c-elemental silicon, Cu–Zn complex (Cu_i–Zn_Si), charge 0, spin 1/2, about Cs symmetry, nucleus: Si with 3 Si at 2.34 to 2.36 Å, 1 Cu at 2.53 Å and 1 Zn at 2.55 Å, with the most spin, mean of 2 alike by PBEsol on HSE06 geometries → net spin on the atom (in its Voronoi cell) 0.107 electrons